First-principles data

Formula; Space group; Method; Volume [Å^3/atom]
Al₃InN₄; Cm; PBE; 11.9